First-principles data

## rhombohedral Pb2CdSnTe4 (R3m, #160), +2% uniaxial strain along [0001]
HSE06 hybrid DFT results
theoretical VBM–CBM gap: 0.6 eV

## tetragonal KZn4P2As (P4/mmm, #123)
DFT (PBEsol) results
ΔHf: -0.3 eV/atom

## V6N (P-31m), on the lattice of Ti6N
HSE06 hybrid DFT results
theoretical VBM–CBM gap: 0.0 eV

## rhombohedral NaTlSe2 (R3m, #160)
HSE06 hybrid DFT results
theoretical minimum vertical band gap: 0.698 eV

## Ga2Si2O7 (Fd-3m)
r2SCAN meta-GGA results
theoretical minimum vertical band gap: 2.900 eV

## monoclinic NbNiPt (C2/c, #15)
HSE06 hybrid DFT results
transverse acoustic velocity vT in polycrystalline form: 2.534 km s⁻¹
Debye temperature from elastic constants: 349.2 K

## orthorhombic Hf3Rh6Zn2Ga (Immm, #71)
r2SCAN meta-GGA results
N(E) within ~0.4 eV of EF: 0.434 states/eV per atom
Γ-point frequency of the computational cell's topmost phonon branch: 203.8 1/cm
formation energy referenced to the Fm-3m phases of HfRh2Zn and HfRh2Ga: -3.959 meV/atom

## KCa2InCl6 (R3)
HSE06 hybrid DFT results
theoretical minimum vertical band gap: 4.709 eV

## tetragonal Hf2MnAu (P4/mmm, #123)
r2SCAN meta-GGA results
theoretical VBM–CBM gap: 0.0 eV

## monoclinic In2S3 (C2/m, #12)
HSE06+D3(BJ) results
theoretical VBM–CBM gap: 1.7 eV
measured: In2S3 (β, I41/amd): band gap 2.1 eV (indirect)

## cubic TiNiCoAl (F-43m, #216)
HSE06 hybrid DFT results
remark: doubtful: a missing or small moment may come from starting with too little spin, or none
N(E) within ~0.2 eV of EF: 0.642 states/eV per atom
avg. Fermi velocity vF: 3.741 10⁵ m/s
stiffness matrix element C11: 151.9 GPa
stiffness matrix element C12: 214.1 GPa
stiffness matrix element C44: 118.7 GPa

## tetragonal Co2CuAl (I4/mmm, #139)
EAM (force field) results
compression modulus: 93 GPa

## tetragonal Ga6P5As (P-4m2, #115)
DFT (PBEsol) results
ΔHf: -0.4 eV/atom

## trigonal TiSi3C4 (P3m1, #156)
LC-ωPBE results
theoretical minimum vertical band gap: 6.780 eV

## fluorite-type CoSi2 (Fm-3m, #225), +4.5% shear strain between [110] and [001]
HSE06 hybrid DFT results
lowest optical-branch frequency at the BZ center (negative for an imaginary mode): 325.9 1/cm

## VPtS3Se (P3m1)
HSE06+D3(BJ) results
magnetic moment: 0.2 μB/atom

## orthorhombic Cu2GeSeTe2 (Cmc2_1, #36)
BEEF-vdW results
remark: doubtful: it includes the strain energy of another functional's geometry
ΔHf: -0.1 eV/atom

## Nb2VMo (C2)
RPA@r2SCAN results
remark: doubtful: it includes the strain energy of another functional's geometry
formation energy referenced to the Immm phases of V3Mo and Nb3Mo: 29.11 meV/atom

## rhombohedral NaBa2AgBr6 (R3, #146)
DFT (PBEsol) results
total (electronic + ionic) dielectric constant: 8

## tetragonal LaTaO4 (I4_1/amd, #141)
HSE06 hybrid DFT results
theoretical minimum vertical band gap: 6.152 eV

## CaY2Pt2Au (I4mm)
r2SCAN+D3(BJ)-ATM results
atomic volume: 22 Å³/atom

## NbMo2Si6 (C222)
r2SCAN+rVV10 results
atomic volume: 14 Å³/atom

## tetragonal FePt2Ni (P4/mmm, #123)
WC results
atomic volume: 13 Å³/atom

## rhombohedral CdGaPSe (R3m, #160)
GAM results
ΔHf: -0.3 eV/atom

## trigonal Cs2LiInCl6 (P-3m1, #164)
r2SCAN+D3(BJ)-ATM results
ΔHf: -2.0 eV/atom

## orthorhombic Ti5VNiPd (Pmm2, #25), +1.5% biaxial strain in the (100) plane
DFT (PBEsol) results
atomic volume: 15 Å³/atom

## tetragonal Zn3Al2 (I4/mmm, #139)
r2SCAN meta-GGA results
N(E) within ~0.2 eV of EF: 0.262 states/eV per atom
direction-averaged ωp: 10.94 eV
intraband plasma energy for polarisation parallel to the basal plane: 11.20 eV
unscreened plasma frequency along c: 10.40 eV
direction-averaged ρλ: 6.642 10⁻¹⁶ Ω m²
ρλ figure of merit for basal-plane transport: 6.378 10⁻¹⁶ Ω m²

## monoclinic InAlBSb3 (Cm, #8)
r2SCAN meta-GGA results
atomic volume: 27 Å³/atom

## tetragonal Zr3Te2 (I4/mmm, #139)
r2SCAN+D3(BJ) results
remark: without LO-TO splitting
highest-frequency Γ mode without LO–TO splitting: 223 1/cm

## tetragonal Au2CuIn (I4/mmm, #139)
DFT (PBEsol) results
direction-averaged ρλ: 8.235 10⁻¹⁶ Ω m²
ρλ figure of merit for basal-plane transport: 8.415 10⁻¹⁶ Ω m²
product of resistivity and electron mean free path along the c direction: 7.897 10⁻¹⁶ Ω m²
VRH Poisson's ratio: 0.433
isotropic aggregate VP: 3.385 km s⁻¹
transverse acoustic velocity vT in polycrystalline form: 1.161 km s⁻¹

## tetragonal Rh2PtIn (I4/mmm, #139)
HISS+SOC results
theoretical VBM–CBM gap: 0.0 eV

## hcp Ag (P6_3/mmc, #194), +6.75% shear strain between [0001] and [11-20]
mBEEF results
N(E) within ~0.2 eV of EF: 0.271 states/eV per atom
avg. Fermi velocity vF: 13.88 10⁵ m/s
E_strain: 5.285 meV/atom
τ_shear: 1.442 GPa